When V_O + S near the interface of a-HfO2 on a-In2O3 (0.6 Å from interface 1 on the amorphous In2O3 side) is calculated with HSE06 (remark: one site in one model; the glass itself may hold the carrier; includes a wider rearrangement of the stack; this method missed its lab check), the transition level above valence band of amorphous In2O3 (+2/0) is 1.90 eV.
We ran PBEsol on Ru substituting for Ir at the Σ3 (111)[1-10] symmetric tilt grain boundary in IrAl with the CsCl structure (1 solute atom per 0.62 nm²) (remark: not checked against measurements) and found that its segregation energy from a substitutional site in bulk IrAl (negative if bound) (most stable site) is 0.61 eV.
We ran PBEsol on the band of the O-H stretch of weakly hydrogen-bonded OH bonded to two Al (3 modes per cell) at the reacting site after the step O-H* + MoCl5 → O-MoCl4* + HCl on hydroxylated α-Al2O3(0001), with 15.3 bridging OH per nm² (1.4 nm² cell) (remark: not checked against measurements; the product may have lower forms) and found that its infrared intensity (per cell, field normal to the surface) is 310 km/mol.
We ran rev-vdW-DF2//r2SCAN+rVV10 on the reaction Mo(C6H6)2 → Mo(C6H6)* + C6H6 on non-crystalline SiO2 with 4.1 surface OH groups per square nanometer (in-plane cell area 1.45 nm²) (remark: r2SCAN+rVV10 missed its lab check on barriers; a lower path may exist; a structure isn't fully relaxed; one patch of a glass that a learned potential made; the products lie above the transition state; the slab has a lower form) and found that its transition-state energy (relative to the separated reactants) is 0.72 eV.
We ran r2SCAN+rVV10//rev-vdW-DF2 on Me-amd* + H2O* → HMe-amd* + OH* on the Ir(111) surface (HMe-amd: N,N'-dimethylacetamidine, Me-amd: N,N'-dimethylacetamidinate) (remark: the same calculation in rev-vdW-DF2 missed its lab check) and found that its activation barrier from the separately adsorbed reactants is 0.37 eV.
We ran rev-vdW-DF2 on CH3CHCH on Co(0001) and found that its shortest bond from adsorbate C to surface Co is 1.92 Å, its shortest bond from adsorbate H to surface Co is 1.79 Å, its longest C-H bond length within the adsorbate is 1.16 Å and its longest C-C bond length within the adsorbate is 1.51 Å.
When S at the Σ11 (113)[1-10] STGB in bcc Mo (1 solute atom per 0.99 nm²) is calculated with PBEsol (remark: only its sign in r2SCAN was checked against measurements), the Rice-Wang change in the work of separation per solute atom (negative if embrittling) (solute at its most stable site on either fracture surface) is -1.77 eV.
We ran r2SCAN-D4//ωB97X-D3(BJ) on the gas-phase dissociative ionization e⁻ + Sb(OH)3 → Sb(OH)2 + OH⁺ + 2 e⁻ (remark: not checked against measurements) and found that its thermochemical threshold energy at 0 K is 16.74 eV.
We ran transition-state theory on r2SCAN+rVV10 on the reaction OH* + BuNH2 → C4H10N* + H2O (BuNH2 = butylamine) on non-crystalline HfO2 with 6.7 surface OH groups per square nanometer (10 Pa gas pressure, 1.19 nm² cell) (remark: this method missed its lab check on sticking probabilities; one patch of a glass that a learned potential made) and found that its Arrhenius activation energy of the reaction from the adsorbed state (250 °C) is 1.17 eV, its log10 of the prefactor of the reaction from the adsorbed state in s⁻¹ (250 °C) is 12.8, its log10 of the rate constant of the reaction from the adsorbed state in s⁻¹ (250 °C) is 1.5, its log10 of the reverse rate constant in s⁻¹ (250 °C) is 11.3 and its log10 of the reaction probability per collision (250 °C) is -6.2.
When tetragonal (P42/nmc) ZrO2 with Se on 1.56% of the anion sites (σ = 0, Zr32O63Se supercell) is calculated with r2SCAN (remark: the same calculation in r2SCAN+rVV10 missed its lab check; the tetragonal cell is distorted, and is tetragonal only on average; the cell is held, and may deform if free; linear only in small fields; functionals disagree widely), the mean static permittivity (at fixed strain) is 68.2, the lowest principal static permittivity (at fixed strain) is 19.1, the middle principal static permittivity (at fixed strain) is 79.9 and the highest principal static permittivity (at fixed strain) is 105.6.
When dissociative electron attachment to gas-phase FeCl(CO) yielding Cl⁻ and Fe(CO) is calculated with PBE0-D3(BJ)//ωB97X-D3(BJ) (remark: not checked against measurements; a ground state's spin is unsure), the thermochemical threshold energy at 0 K is 1.30 eV.
We ran r2SCAN ΔSCF on r2SCAN+rVV10 geometries on a Zr atom (bonded to 3 N and 5 C) of intact adsorbed ZrCp(NMe2)3 on uncovered (111) face of rhodium (surface coverage 1.01 nm⁻²) (remark: not checked against measurements; less sure for a transition metal in a compound) and found that its core-level Zr 3d5/2 binding-energy shift (relative to Zr bonded to 3 N and 5 C in gaseous ZrCp(NMe2)3, after adding the adsorbate-free surface's work function) is 0.29 eV, its initial-state part of the Zr 3d5/2 shift (relative to Zr bonded to 3 N and 5 C in gaseous ZrCp(NMe2)3, after adding the adsorbate-free surface's work function) is 2.68 eV and its final-state (screening) part of the Zr 3d5/2 shift (relative to Zr bonded to 3 N and 5 C in gaseous ZrCp(NMe2)3, after adding the adsorbate-free surface's work function) is -2.39 eV.
We ran r2SCAN+rVV10 on the etch step NF3(g) → F (on 1 Al) + NF2 (on 2 Al) (NF3 breaking its N-F bond) on (111)-oriented aluminum with a clean surface (1.10 nm² slab cell) (remark: not checked against measurements) and found that its activation barrier (from the adsorbed state) is 0.14 eV, its transition-state energy (relative to the separated reactants) is 0.01 eV, its reverse barrier is 3.98 eV and its overall barrier (largest rise from any state to a later one) is 0.14 eV.
We ran HSE06 on the V_O-H_i associate in wurtzite beryllium monoxide (space group #186) (most favourable atomic arrangement for each defect charge) (remark: not checked against measurements) and found that its change in formation energy at a hydrostatic volume change of -1.5% (charge -3, Fermi level at the valence band top) is 334 meV, its change in formation energy at a hydrostatic volume change of +1.5% (charge -3, Fermi level at the valence band top) is -336 meV, its change in formation energy at -2% biaxial strain in the (001) plane (charge -3, Fermi level at the valence band top) is 292 meV, its change in formation energy at +2% biaxial strain in the (001) plane (charge -3, Fermi level at the valence band top) is -723 meV, its change in formation energy at -1% strain under uniaxial stress along [100] in the most favourable orientation (charge -3, Fermi level at the valence band top) is 13 meV and its change in formation energy at +1% strain under uniaxial stress along [100] in the most favourable orientation (charge -3, Fermi level at the valence band top) is -183 meV.
We ran PBEsol on a Cr_Ge center in Ge (germanium) (q = -1, spin state 2S = 3) (remark: from a small supercell, whose images affect the defect strongly; the host's gap nearly or wholly closes in this functional) and found that its on-site force constant of Cr (softest direction) is 10.1 eV/Å², its on-site force constant of Cr (intermediate direction) is 10.1 eV/Å² and its on-site force constant of Cr (stiffest direction) is 11.7 eV/Å².
We ran scalar-relativistic r2SCAN on the isolated neutral Sr–Te diatomic system (most stable electronic state found) and found that its highest occupied orbital energy (2.2 Å apart) is -3.95 eV, its highest occupied orbital energy (2.4 Å apart) is -4.22 eV and its highest occupied orbital energy (2.6 Å apart) is -4.15 eV.
We ran r2SCAN + Landauer transport on C at the Σ27 (115)[1-10] symmetric tilt grain boundary in fcc Cu (interstitial solute, areal density 3.01 nm⁻²) (remark: this method missed its lab check on pure metals' clean boundaries; may depend on the cell's size; the solute changed the boundary's structure; may not be converged) and found that its specific resistance added to the clean boundary's is 0.237 fΩ m², its specific resistance is 0.358 fΩ m², its mean electron reflection probability is 28.8 % and its Landauer conductance per area is 0.8040 ×10¹⁵ S/m².
We ran r2SCAN+rVV10//rev-vdW-DF2 on cleavage of fluorine from surface-bound Al(C2H5)F2, with Al(C2H5)F and F both staying adsorbed, on Al3Ti(110) terminated by aluminum (remark: the same calculation in rev-vdW-DF2 missed its lab check) and found that its activation barrier from the adsorbed reactant is 0.67 eV and its energy of the transition state relative to the gas-phase reactant is -1.51 eV.
We ran HSE06 (relaxed in HSE06) on N on O's site in amorphous In-Ga-Zn oxide (In:Ga:Zn = 5:1:6) (at an O site originally bonded to Zn at 1.94 Å, Zn at 1.97 Å, Zn at 2.03 Å, In at 2.10 Å) (remark: a learned potential made the glass; not checked against measurements, and a related check on crystals missed; one site in one model) and found that its reaction energy of filling the O vacancy (negative if favourable) (from ½N2, charge 0 when empty and -1 when filled, Fermi level at the conduction band minimum) is 1.15 eV and its reaction energy of filling the O vacancy (negative if favourable) (from ½N2, charge +2 when empty and -1 when filled, Fermi level at the conduction band minimum) is 1.71 eV.
We ran r2SCAN+rVV10 on free-standing graphene with a four-atom hole (one C and its three neighbours) (68-atom periodic supercell) and found that its work function is 4.84 eV.
When an ordered monolayer of the thiol C8H18S (R-SH → RS* + H*, R = octyl, H* on a surface anion) on bare rutile TiO2(110) (molecular coverage 5.23 nm⁻², 2 per periodic cell) is calculated with rev-vdW-DF2 (remark: this kind of calculation missed its lab check; sensitive to the slab's thickness; not every molecule is bonded to the surface; protons moved, so the layer isn't quite the equation's product), the monolayer thickness (from the uncoated surface's top atom to the molecules', not counting H) is 11.0 Å.
We ran r2SCAN on a freestanding 0.98 nm (100) film of PtAl (space group #198) (8 atomic layers, both surfaces Al/Pt-terminated and cut 0.92 Å above the next Al/Pt plane, T = 300 K, transport along the lower-conductivity in-plane <100> direction) (remark: not checked against measurements) and found that its ballistic conductance per width is 5.07 G₀/nm, its ballistic conductance per cross-sectional area is 0.402 ×10¹⁵ S/m², its ratio to the bulk's ballistic conductance per area is 1.99 and its ratio to the bulk's conductivity (at the same constant relaxation time) is 1.74.
We ran RPBE//r2SCAN+rVV10 on the reaction Al* + 3 F* + 2 HCOOH(g) → Al vacancy + AlF(HCOO)2(g) + 2 HF(g) at a top Al atom (originally bonded to 4 F and 2 O) on amorphous AlOF (restructured surface, 1.39 nm² supercell) (remark: r2SCAN+rVV10 missed its lab check on which materials etch; one site of one small amorphous model) and found that its overall reaction energy per atom removed is 3.15 eV.
When the reaction 5/2 [Al(N(CH3)2)3]2(g) + [NiCl2]2(g) → Ni2Al3(s) + 2 Al(N(CH3)2)Cl2(g) + 13/2 HN(CH3)2(g) + 13/2 CH3NCH2(g) is calculated with ωB97M(2) with measured sublimation enthalpies and rev-vdW-DF2's formation energy of the solid (remark: the same calculation in ωB97M-V missed its lab check), the reaction enthalpy at 298 K is 8.00 eV.